| Formula | Symmetry | Case | Method | Remark | Total magnetic moment per atom [μB per atom] |
|---|---|---|---|---|---|
| VSe | #194 | - | WC | not the ground state | 1.30 |
| YNiO$_3$ | #167 | on the lattice of LaNiO3 | DFT-r2SCAN | - | 0.20 |
| Ruddlesden-Popper Sr$_3$Fe$_2$O$_6$ | - | +4.5% shear strain between [001] and [110] | WC | not the ground state | 0.80 |
| CrNb$_2$CN$_2$ | #71 | +3% biaxial strain in the (010) plane, other dimensions held | DFT-HSE06 | - | 0.00 |
| Ag$_2$RhCu | #99 | - | r2SCAN+SOC | - | 0.17 |
| Ba2IrZnO6 | Fm-3m | under biaxial strain of +1% in the (001) plane | SCAN+rVV10 | not the ground state | 0.00 |
| Ca$_3$EuSn$_8$ | #164 | - | DFT-r2SCAN | - | 0.58 |
| WHfVO$_6$ | #149 | - | DFT (LDA) | not the ground state | 0.28 |